With r²SCAN, we obtain for ordered In0.25Ga0.75As0.5Sb0.5 [Pm, No. 6] a volume of 27.1 Å³ per atom.

Calculations on Zr2N [P-3m1, No. 164] with MS-PBEl yield a density of states within about 0.2 eV of the Fermi level of 0.954 states/eV per atom, a mean Fermi velocity of 2.616 10⁵ m/s and an energy relative to the P42/mnm structure of 44.24 meV/atom.

With AM05, we obtain for WV2B6 [R-3m, No. 166] a theoretical band gap of 0.00 eV.

With HSE, we obtain for Cu3AuY2 [P4mm, No. 99] a density of states within about 0.2 eV of the Fermi level of 0.265 states/eV per atom.